Simulation summary

Task: estimate the PET-OMat-S (machine-learned potential) result for Al1 Mn2 O6 V1 (R3, rhombohedral) (remark: not the ground state).
Answer: C44 66.82 GPa and ω_max(Γ) of the simulation cell 766.5 cm-1